crystal  symmetry  system  observed  method  remark  result
La2ScTe  R-3m  -  -  DFT-r2SCAN  -  bulk modulus 39 GPa
Zr4PtCu  I422  -  -  EAM (force field)  -  bulk modulus 120 GPa
anti-ThCr2Si2-type Gd2BiO2  -  -  -  DFT-HSE06  -  density of states within about 0.2 eV of the Fermi level 0.104 states/eV per atom; spin polarisation near the Fermi level -1.60 %; largest spin moment on one atom 6.926 μB
TaW7  Immm  -  -  DFT-PBEsol  -  volume 16 Å³/atom
CaBi2TiO6  R3  -  -  DFT-PBEsol  doubtful  hole mass (harmonic mean over directions) 2.207 m_e
Li2BeSnSe4  I-4  at 1.5 GPa  -  SG4  -  computed smallest direct gap 1.907 eV
KRhCl6  R-3  -  -  DFT-PBEsol  doubtful: a missing or small moment may come from starting with too little spin, or none  computed band gap 0.0 eV
MnRh5Au2  I4/mmm  -  -  MACE-MPA-0 (machine-learned potential)  not the ground state  elastic constant C44 86.63 GPa; Poisson's ratio (Hill average) 0.324; longitudinal speed of sound in a polycrystal 4.610 km/s; transverse speed of sound in a polycrystal 2.354 km/s; elastic Debye temperature 318.6 K
MnCoAs3  Cmmm  -  -  optPBE-vdW  -  density of states within about 0.2 eV of the Fermi level 0.546 states/eV per atom; spin polarisation near the Fermi level -32.53 %; largest spin moment on one atom 3.146 μB
TiMoTaC3  P3m1  ε_[0001] = -3%, uniaxial  -  HSEsol  -  density of states within about 0.2 eV of the Fermi level 0.261 states/eV per atom
La2O3  Pnma  biaxially strained by -0.5% in the (100) plane  unstrained La2O3 (P-3m1): density = 6.51 g/cm³ (approximate)  DFT-r2SCAN  -  lattice constant a 6.325 Å; lattice constant b 3.578 Å; lattice constant c 13.88 Å; density 6.893 g/cm³; mean distance to the nearest neighbour 2.417 Å; shortest distance from O to its first shell of neighbours 2.361 Å
VFePd4  Cmmm  -  -  MGGAC  -  net moment 0.3 μB/atom
MnCo3Ga2  P-3m1  -  -  DFT-PBEsol  doubtful  spin polarisation near the Fermi level 39.98 %
V2NbSe4Te2  P-6m2  -  -  mBEEF  doubtful: it includes the strain energy of another functional's geometry  energy of formation -0.6 eV/atom
La4SnPbO10  P2/m  -  -  DFT (LDA)  -  hole mass (harmonic mean over directions) 1.695 m_e
Y3MoO6  R-3  -  -  DFT-PBEsol  doubtful: a missing or small moment may come from starting with too little spin, or none  density of states within about 0.4 eV of the Fermi level 0.598 states/eV per atom
SrPbPI  Pmm2  -  -  rMGGAC  -  reflectance at 589 nm 21.16 %; refractive index at 589 nm 2.616; extinction coefficient at 589 nm 0.444; refractive index at 193 nm 1.381; extinction coefficient at 193 nm 1.205
Sc3Ti3FeBiSb  P-6  -  -  DFT-r2SCAN  -  density of states within about 0.4 eV of the Fermi level 0.702 states/eV per atom; spin polarisation near the Fermi level 25.49 %; largest spin moment on one atom 2.243 μB
RuFe3Ga4  P4/mmm  -  -  DFT-r2SCAN  doubtful: it relaxed to a cell whose proportions differ from the given one's by over 8%  volume 13 Å³/atom
MnFePtNi  P4mm  at 3 GPa  -  DFT-PBEsol  not the ground state  net moment 1.9 μB/atom
Hf3Fe4Sn  R-3m  -  -  DFT-r2SCAN  -  energy of formation -0.1 eV/atom
TiNi3  Pmmn  -  -  MEAM (force field)  -  lowest optical phonon at the zone centre (negative if imaginary) 134.4 cm⁻¹
SnGeSi4C4  Cm  at 12 GPa  -  DFT-PBEsol  -  density of states within about 0.2 eV of the Fermi level 0.091 states/eV per atom
Ta3WB4  P-1  -  -  DFT-PBEsol  -  computed band gap 0.0 eV
InSbF6  C2/m  ε_[100] = +3%, uniaxial  -  DFT (LDA)  -  computed band gap 2.6 eV
Ag2SbGaSe4  Ama2  -  -  DFT-PBEsol  doubtful: it relaxed to a cell whose proportions differ from the given one's by over 8%  energy of formation -0.2 eV/atom
Ca4Mg2As2BiSb  Cm  +1% [001] uniaxial strain, lateral dimensions fixed  -  DFT (LDA)  doubtful  mean electron mass 0.14 m_e
MgHg6S7  R3m  -  -  DFT-HSE06  -  energy of formation -0.4 eV/atom
Cu4Al4Se7S  Imm2  -  -  DFT-PBEsol  -  volume 21 Å³/atom
CaInVF6  P312  -  -  DFT-HSE06  -  computed band gap 3.4 eV
LuScH2ClI3  P3m1  -  -  MACE-MPA-0+D3(BJ) (machine-learned potential)  -  energy of formation -1.5 eV/atom
CdMoF6  R-3  +0.8% biaxial strain in the (0001) plane  -  PBEsol0  -  largest spin moment on one atom 1.289 μB